Calculated properties

Within rev-vdW-DF2//r2SCAN+rVV10, atomic Cl adsorbed on α-cristobalite SiO2(101) with 4.9 OCH3 per nm² (θ = 0.61 nm⁻²) (remark: not checked against measurements; at best metastable, as a reacted form is lower in r2SCAN+rVV10) is found to have an adsorption energy, defined as E(adsorbate/surface) − E(surface) − E(free adsorbate) of -0.73 eV and an adsorption energy with respect to 1/2 Cl2(g) of 0.69 eV.